DFT results

Calculations on an indium-for-tin substitution adjacent to hydrogen in an interstitial position (In(Sn)–H(i)) in cassiterite (SnO2) (charge 0, atom: O with 2 Sn at 2.02 to 2.03 Å and 1 In at 2.14 Å, 2.1 Å from the defect) with PBEsol ΔSCF on r2SCAN geometries (remark: such values missed their lab check) yield an EB(O 1s) − EB(O 1s, perfect crystal) of -0.43 eV. Calculations on the polar dissociation of an isolated HfCl2Br molecule to HfCl2⁺ and Br⁻ by electron impact with r2SCAN-D4//ωB97X-D3(BJ) (remark: not checked against measurements) yield a thermodynamic energy threshold E_thr at 0 K of 8.77 eV.